r2SCAN gives ZnPd$_{12}$Fe$_6$ (R$\bar{3}$, no. 148) a number of electrons in occupied 3d states per Fe atom of 6.4, a band center ε_3d − E$_F$ of occupied Fe states of -3.59 eV, a number of electrons in occupied 4d states per Pd atom of 9.4, a band center ε_4d − E$_F$ of occupied Pd states of -3.17 eV, a number of electrons in occupied 3d states per Zn atom of 10 and a band center ε_3d − E$_F$ of occupied Zn states of -7.18 eV.
r2SCAN gives Ni$_2$Gd$_3$ (C2/m, no. 12) a number of electrons in occupied 5d states per Gd atom of 2.2, a band center ε_5d − E$_F$ of occupied Gd states of -1.76 eV, a number of electrons in occupied 4f states per Gd atom of 7.0, a band center ε_4f − E$_F$ of occupied Gd states of -5.29 eV, a number of electrons in occupied 3d states per Ni atom of 8.9 and a band center ε_3d − E$_F$ of occupied Ni states of -1.92 eV.
r2SCAN gives PuYO$_2$Te (I4mm, no. 107) a number of electrons in occupied 2p states per O atom of 4.8, a centre of gravity of the occupied O 2p states with respect to the top of the valence band of -4.97 eV, a number of electrons in occupied 5s states per Te atom of 1.6, a centre of gravity of the occupied Te 5s states with respect to the top of the valence band of -11.32 eV, a number of electrons in occupied 5p states per Te atom of 4.6 and a centre of gravity of the occupied Te 5p states with respect to the top of the valence band of -2.79 eV.
r2SCAN+U predicts that Al$_2$NiGeO$_6$ (R3, no. 146) has a number of electrons in occupied 4p states per Ge atom of 1.0, a centre of gravity of the occupied Ge 4p states with respect to the top of the valence band of -4.98 eV, a number of electrons in occupied 2p states per O atom of 5.1 and a centre of gravity of the occupied O 2p states with respect to the top of the valence band of -3.18 eV.
r2SCAN+U predicts that BaFe$_2$P$_4$O$_{14}$ (C2/c, no. 15) has a number of electrons in occupied 5p states per Ba atom of 6.0, a centre of gravity of the occupied Ba 5p states with respect to the top of the valence band of -10.56 eV, a number of electrons in occupied 3d states per Fe atom of 5.6, a centre of gravity of the occupied Fe 3d states with respect to the top of the valence band of -5.81 eV, a number of electrons in occupied 3p states per P atom of 1.1 and a centre of gravity of the occupied P 3p states with respect to the top of the valence band of -5.32 eV.
r2SCAN gives Li2Ag4P6O18·2H2O (P-1) a number of electrons in occupied 2p states per O atom of 4.9 and a centre of gravity of the occupied O 2p states with respect to the top of the valence band of -4.31 eV.
r2SCAN+rVV10 predicts that Hg$_2$TlLiBr$_6$ (C2/c, no. 15) has a number of electrons in occupied 6s states per Tl atom of 2.0, a centre of gravity of the occupied Tl 6s states with respect to the top of the valence band of -3.36 eV, a number of electrons in occupied 6p states per Tl atom of 0.9, a number of electrons in occupied 5d states per Hg atom of 10, a centre of gravity of the occupied Hg 5d states with respect to the top of the valence band of -6.10 eV and a number of electrons in occupied 4p states per Br atom of 5.5.
r2SCAN gives Pt$_6$La$_2$GeB (I4mm, no. 107) a number of electrons in occupied 4s states per Ge atom of 1.3, a band center ε_4s − E$_F$ of occupied Ge states of -10.24 eV, a number of electrons in occupied 4p states per Ge atom of 2.8, a band center ε_4p − E$_F$ of occupied Ge states of -4.62 eV, a number of electrons in occupied 2p states per B atom of 2.4 and a band center ε_2p − E$_F$ of occupied B states of -4.74 eV.
r2SCAN+U predicts that USr$_2$Cs$_3$O$_6$ (C2/m, no. 12) has a number of electrons in occupied 5p states per Cs atom of 5.9, a centre of gravity of the occupied Cs 5p states with respect to the top of the valence band of -9.31 eV, a number of electrons in occupied 6d states per U atom of 1.7, a centre of gravity of the occupied U 6d states with respect to the top of the valence band of -3.39 eV, a number of electrons in occupied 5f states per U atom of 2.6 and a centre of gravity of the occupied U 5f states with respect to the top of the valence band of -1.40 eV.
r2SCAN predicts that FeIrP (F-43m) has a number of electrons in occupied 3d states per Fe atom of 6.8, a band center ε_3d − E$_F$ of occupied Fe states of -2.32 eV, a number of electrons in occupied 5d states per Ir atom of 8.0, a band center ε_5d − E$_F$ of occupied Ir states of -3.69 eV, a number of electrons in occupied 3p states per P atom of 3.6 and a band center ε_3p − E$_F$ of occupied P states of -6.21 eV.
r2SCAN predicts that AuLa$_2$Ge$_3$ (Fmmm, no. 69) has a number of electrons in occupied 4s states per Ge atom of 1.3, a band center ε_4s − E$_F$ of occupied Ge states of -9.25 eV, a number of electrons in occupied 4p states per Ge atom of 2.9 and a band center ε_4p − E$_F$ of occupied Ge states of -3.35 eV.
r2SCAN predicts that Ba$_4$O$_3$F$_2$ (C2/m, no. 12) has a number of electrons in occupied 5p states per Ba atom of 5.9, a centre of gravity of the occupied Ba 5p states with respect to the top of the valence band of -10.95 eV, a number of electrons in occupied 2p states per O atom of 5.5, a centre of gravity of the occupied O 2p states with respect to the top of the valence band of -0.60 eV, a number of electrons in occupied 2p states per F atom of 5.8 and a centre of gravity of the occupied F 2p states with respect to the top of the valence band of -4.02 eV.
r2SCAN predicts that YLaGe$_3$ (Cmcm, no. 63) has a number of electrons in occupied 4s states per Ge atom of 1.3, a band center ε_4s − E$_F$ of occupied Ge states of -8.79 eV, a number of electrons in occupied 4p states per Ge atom of 2.8 and a band center ε_4p − E$_F$ of occupied Ge states of -3.05 eV.
r2SCAN gives Ba$_4$GaCN$_5$ (P2$_1$/c, no. 14) a number of electrons in occupied 5p states per Ba atom of 5.9, a centre of gravity of the occupied Ba 5p states with respect to the top of the valence band of -12.65 eV, a number of electrons in occupied 4s states per Ga atom of 0.9, a centre of gravity of the occupied Ga 4s states with respect to the top of the valence band of -7.47 eV, a number of electrons in occupied 4p states per Ga atom of 1.3 and a centre of gravity of the occupied Ga 4p states with respect to the top of the valence band of -2.92 eV.
r2SCAN+rVV10 gives AuLa$_4$O$_4$I$_3$ (Amm2, no. 38) a number of electrons in occupied 2p states per O atom of 4.7, a centre of gravity of the occupied O 2p states with respect to the top of the valence band of -2.36 eV, a number of electrons in occupied 5p states per I atom of 5.3 and a centre of gravity of the occupied I 5p states with respect to the top of the valence band of -1.61 eV.
r2SCAN+rVV10 gives C$_{14}$H$_{12}$CdO$_8$S (P2/c, no. 13) a number of electrons in occupied 4d states per Cd atom of 10, a centre of gravity of the occupied Cd 4d states with respect to the top of the valence band of -6.09 eV, a number of electrons in occupied 1s states per H atom of 0.6, a centre of gravity of the occupied H 1s states with respect to the top of the valence band of -5.47 eV, a number of electrons in occupied 2p states per C atom of 2.7 and a centre of gravity of the occupied C 2p states with respect to the top of the valence band of -4.12 eV.